crystal; space group; case; functional; result
cinnabar HgTe; -; -; HSE06 + spin-orbit coupling; "intrinsic carrier conc. (T = 600 K) 8.7e+15 cm⁻³; intrinsic carrier conc. (T = 900 K) 3.2e+17 cm⁻³"
CrB-type YGe; Cmcm; at 300 K; DFT (r2SCAN); "median group velocity v_g of the heat carriers in the direction of maximum thermal conductivity 1.8 km/s; median phonon scattering time for heat-carrying modes in the direction of best heat conduction 15 ps"